Within HSE06, of the electrons alone, at long wavelengths, Rb2Cd(SeO3)2 [R-3m] is found to have a Δn of 0.147 and an index of refraction (n) of 1.697. Within r²SCAN, of the electrons alone, at long wavelengths, beta-zirconium nitride bromide is found to have a Δn of 0.359 and an index of refraction (n) of 2.356.